DFT results

Within DFT (r2SCAN), an In atom (with a share of the trapped electrons; neighbours O at 2.14, 2.17, 2.18 and 2.23 Å; nearest metal In at 2.70 Å; 1.75 Å from the defect) at an O vacancy (charge 0; the missing O was bonded to 2 In and 1 Zn; nearest metals In at 1.8 Å, In at 1.8 Å, Zn at 2.9 Å, Zn at 3.4 Å and Ga at 3.6 Å) in amorphous form of InGaZnO₄ (remark: not checked against measurements; a learned potential made the glass; with the core hole its sign may differ) is found to have an initial-state In 1s core-level binding energy shift relative to the In average in the defect-free film of -0.30 eV and an In 1s binding energy shift in the initial-state approximation, relative to the same atom without the defect of 0.47 eV.